DFT results

Q: What does rMS-RPBEl give for Li2MgZnN2 (space group R3m)?
A: The energy of formation is -0.3 eV per atom.

Q: What does HSE06 give for IrPt (space group Pmma)?
A: The energy of formation is 0.2 eV per atom.

Task: estimate the HSE06 result for Au3TaSSe3 (space group R3m).
Answer: energy of formation -0.4 eV per atom

Q: What does LDA give for WRhCu₄ (space group F-43m)?
A: The energy of formation is 0.1 eV per atom.

Task: estimate the N12 result for La₄BiAsSb₂ (space group P2/m).
Answer: energy of formation -1.2 eV per atom

Q: What does PBEsol give for SrTlO₆I (space group P312)?
A: The energy of formation is -1.2 eV per atom.

Task: estimate the r2SCAN result for Cs₂KMoI₆ (space group Fm-3m).
Answer: energy of formation -1.3 eV per atom

Q: What does r²SCAN-L give for Ru₂Ir₃Ag (space group P4/mmm)?
A: The energy of formation is 0.1 eV per atom.